First-principles data

GeBi2Te4 (R3m), sheet, 2 layers by r2SCAN+SOC (remark: doubtful) -> work function φ 4.63 eV
tetragonal magnesium oxide (MgO) (P4_2/mnm), (1 0 0)-oriented surface, thickness t = 11.1 Å by DFT (PBE) -> electron affinity (EA) 2.49 eV; vs measured: MgO (Fm-3m): electron affinity = 1 eV